Simulation summary

melt-quenched amorphous Si0.6Y0.4O1.04N0.51 / r2SCAN meta-GGA (remark: a learned potential made the glass) / static dielectric constant 11.0
amorphous Zn56In28Sn11Al5 oxide / r2SCAN meta-GGA (remark: a learned potential made the glass) / static dielectric constant 14.8
amorphous silicon boron lanthanum oxynitride (Si0.74B0.15La0.11O1.654N0.144) / r2SCAN meta-GGA (remark: a learned potential made the glass) / static dielectric constant 5.97
melt-quenched amorphous ZnO-Ga2O3-WO3 (molar ratio 66.3:20.5:13.3) / r2SCAN meta-GGA (remark: a learned potential made the glass) / static dielectric constant 13.4
melt-quenched amorphous HfO2-Lu2O3 (molar ratio 75:25) / r2SCAN meta-GGA (remark: a learned potential made the glass) / static dielectric constant 18.2
melt-quenched amorphous Hf0.8Si0.2O0.8N0.8 / r2SCAN meta-GGA (remark: a learned potential made the glass) / static dielectric constant 20.6
amorphous Al62Hf26Sr12 oxide / r2SCAN meta-GGA (remark: a learned potential made the glass) / static dielectric constant 11.8
melt-quenched amorphous Ga2O3/In2O3-doped ZnO (14.8 mol% Ga2O3 and 3.6 mol% In2O3) / r2SCAN meta-GGA (remark: a learned potential made the glass) / static dielectric constant 12.0